Q: What does r²SCAN give for Rh₆MgAs₄ (P6̄m2)?
A: The net magnetization is 0.00 μB/atom.

Task: estimate the r²SCAN result for PbInPdBa₅ (Fmmm).
Answer: net magnetization 0.00 μB/atom